Calculated properties

Q: What does optB88-vdW give for Zr6C5N (C2/m) (on the lattice of Ti6C5N)?
A: The electronic DOS in a window of about ±0.4 eV centered on the Fermi energy is 0.178 states/eV per atom.

Task: estimate the AM05 result for MnFe4Ni11 (Cm) (+2.4% biaxial strain in the (010) plane).
Answer: electronic DOS in a window of about ±0.4 eV centered on the Fermi energy 1.064 states/eV per atom, electron spin polarization in an energy window around EF -49.61 % and largest local spin magnetic moment μ_spin 3.146 Bohr magnetons

Q: What does PBE give for WTi3O8 (P2/m) (+2.25% shear strain between [010] and [001]) (remark: doubtful)?
A: The electronic DOS in a window of about ±0.4 eV centered on the Fermi energy is 0.396 states/eV per atom.

Q: What does PBEsol give for NbWAl10 (R-3) (-1% uniaxial strain along [0001])?
A: The electronic DOS in a window of about ±0.4 eV centered on the Fermi energy is 0.211 states/eV per atom, the strain-induced change in total energy is 1.248 meV atom⁻¹ and the axial stress under uniaxial loading (tensile positive) is -2.569 GPa.